First-principles data

## bixbyite diindium trioxide (Ia-3), silicon-oxygen pair (Si_{In}–O_{i}), charge -1, on the In site with 6 O at 2.13 to 2.23 Å
r2SCAN results
remark: such values missed their lab check, which had only other elements
initial-state In 3d binding-energy shift from the perfect crystal (one atom 2.6 Å from the defect's centre): 0.14 eV
initial-state In 3d binding-energy shift from the perfect crystal (one atom 2.7 Å from the defect's centre, the lower in value of 2 sorts there): -0.31 eV
initial-state In 3d binding-energy shift from the perfect crystal (one atom 2.7 Å from the defect's centre, the higher in value of 2 sorts there): 0.08 eV
initial-state In 3d binding-energy shift from the perfect crystal (one atom 3.5 Å from the defect's centre): -0.46 eV
initial-state In 3d binding-energy shift from the perfect crystal (one atom 4.7 Å from the defect's centre): -0.66 eV
initial-state In 3d binding-energy shift from the perfect crystal (one atom 4.9 Å from the defect's centre): -0.69 eV